First-principles data

## non-crystalline Al2O3 with 7.2 surface OH groups per square nanometer, butanal adsorbed, 1.11 nm² cell
optB88-vdW//r2SCAN+rVV10 results
remark: not checked against measurements; includes a surface proton's move; one patch of a glass that a learned potential made; the slab has a lower form
non-dissociative adsorption energy (negative if bound): -1.19 eV